First-principles data

compound & space group & theory & conduction-band effective mass [m_e] \\
\hline
rhombohedral Ga$_{3}$P$_{3}$H$_{2}$ & R3m & PBE+D3(BJ) & 0.21 \\
cubic Na$_{3}$AgLi$_{4}$S$_{4}$ & P$\bar{4}$3m & DFT (PBE) & 0.29 \\